Simulation summary

Rb2Li4UO6 [P-3m1] by DFT-r2SCAN => magnetic moment per atom 0.00 Bohr magnetons per atom